DFT results

O4SeTe [Pnma] | HSE (remark: without LO-TO splitting) | highest phonon wavenumber at q = 0 (without LO–TO splitting): 874 1/cm
Cu6Ge2Zn [P-62m] | r²SCAN | volume per atom: 13 A^3/atom
BaBi3O4SeCl [P4/nmm], (001) surface, another cut | r²SCAN | surface energy per unit area: 0.6 J m-2
Ag2BeSiTe4 [I-4], temperature: 300 | derived from AMSET without the carriers' screening of phonons (r2SCAN's bands fitted to HSE06's, with spin-orbit coupling), and from the phonons' Boltzmann equation (r2SCAN) | n-type zT_max at 600 K with κ_lat extrapolated from 300 K: 0.72